## Ti$_{6}$O$_{2}$N (P$\bar{3}$1m)
DFT-r2SCAN results
density: 5.08 g/cm³
energy above competing phases: 23 meV/atom
cohesive energy: 6.07 eV/atom
states at Fermi level: 0.67 per eV per atom

## GeSiO4 (I-4)
derived from HSE06, and from the study of self-trapping (r²SCAN, with the carrier's self-interaction removed), with any spin-orbit correction results
theoretical band gap, with any spin-orbit shift, less the depth of the self-trapped electron's level: 3.88 eV